Calculated properties

Q: What does HSE06 hybrid DFT give for ordered Sc3Sn0.5Ge0.5S2 (#12) (ε_[010] = +1%, uniaxial)?
A: The density of states within about 0.4 eV of the Fermi energy is 0.406 states/eV per atom.

Q: What does r2SCAN meta-GGA give for Al6AsN5 (#157)?
A: The elastic stiffness constant C33 is 343.1 GPa, the elastic stiffness constant C44 is 94.93 GPa, the Poisson's ratio (Hill) is 0.250, the aggregate compressional wave velocity VP is 9.372 km/s, the isotropic aggregate VS is 5.412 km/s and the Debye temperature from elastic constants is 783.4 K.

Task: estimate the r2SCAN meta-GGA result for NaHg (Pmma) (at 4 GPa, started as Pmma).
Answer: cell length a 5.084 angstrom, unit-cell edge length b 3.134 angstrom, unit-cell parameter c 5.431 angstrom, mass density 8.581 g cm⁻³, average nearest-neighbor distance ⟨dNN⟩ 3.096 angstrom and minimum distance from Hg to any other atom 3.096 angstrom

Q: What does r2SCAN+D3(BJ) give for Lu2Br5 (#11) (ε_[010] = -3%, uniaxial)?
A: The maximum first-shell bond length around lutetium is 3.145 angstrom and the strain averaged over the two transverse directions is 1.032 %.